LaScSn6 in P4/mmm | r²SCAN | volume: 26.0 Å³ per atom
monoclinic Hf4Zr2Ga3N3 in C2/c | r²SCAN | states at the Fermi level: 0.33 per eV per atom
monoclinic FePt3Zn in C2/c | r²SCAN (remark: metallic, and in good metals electrons carry most of the heat) | bulk over shear modulus: 3.30 | longitudinal sound speed: 4.28 km/s | transverse sound speed: 1.99 km/s | mean sound speed: 2.24 km/s | Debye temperature: 274 K | minimum lattice thermal conductivity: 0.77 W/(m K)
orthorhombic Sc7SbS5 in Cmcm | r²SCAN | mean Bader basin volume (Sc): 12.2 Å³ | mean Bader basin volume (Sb): 38.3 Å³ | mean Bader basin volume (S): 24.9 Å³